Simulation summary

Within PBEsol, a platinum-on-iridium substitution in tetragonal TiIrCo$_6$ (space group P4/mmm) (on 1 of 4 sublattice sites) is found to have a substitution energy of 0.0 eV.
Within vdW-DF2, a neutral vacant copper site (site 3 of 5) in tetragonal Ti$_6$RuCu$_5$ (space group P4mm) (simulation box of 48 atoms) is found to have a density of states within about 0.4 eV of the Fermi energy of 0.748 states/eV per atom.
monoclinic ordered W$_{0.5}$Mo$_{0.5}$Se$_{1.25}$Te$_{0.75}$ (space group Pm) was studied in rev-vdW-DF2, where its calculated largest eigenvalue gap in the neighborhood of the Fermi level equals 0.746 eV and its calculated energy gap between occupied and unoccupied states equals 0.746 eV.
A free-standing 2D crystal of rhombohedral CaMgSbI (space group R$\bar{3}$m) (1-layer) was studied in PBEsol+D3, where its valence band maximum below the vacuum level equals 5.1 eV.